Simulation summary

- interstitial H near the SiO$_2$/GaN interfaces on both polar faces, 5.0 Å into the GaN from interface 1, the Ga face, (0001), of GaN against SiO2, bonded to 1 N at charge +1, bonded to 3 Ga at charge -1: HSE (remark: one site in one model; one charge is only metastable; this method missed its lab check) transition level above valence band of GaN (+1/0) 3.79 eV, transition level below conduction band of GaN (+1/0) -0.58 eV, transition level above valence band of amorphous SiO2 (+1/0) 4.81 eV, transition level below conduction band of amorphous SiO2 (+1/0) 2.66 eV
- an O vacancy near the interface of Al2O3 on GaN(0001), 1.1 Å into the amorphous Al2O3 from interface 1, the Ga face, (0001), of GaN against Al2O3, at a site bonded to 2 Al + 1 Ga: r²SCAN (remark: one site in one model; includes a wider rearrangement of the stack; a lower structure may be missing; the same calculation in HSE06 missed its lab check) transition level above valence band of GaN (+2/0) 1.80 eV